Simulation summary

crystal; system; functional; isotropic ¹⁴N hyperfine coupling a [MHz]; axial ¹⁴N hyperfine coupling b (A∥ = a + 2b) [MHz]; quadrupole coupling eQVzz/h of ¹⁴N [MHz]; net spin on the atom (in its Voronoi cell) [electrons]
aluminum nitride (AlN); Zn-Ga pair (Zn_{Al}–Ga_{Al}), charge +1, spin 1, about Cs symmetry, nucleus: N with 3 Al at 1.91 Å and 1 Zn at 2.15 Å, with the most spin; DD-PBE0 on HSE06 geometries; 7.16; 13.3; 5.06; 0.567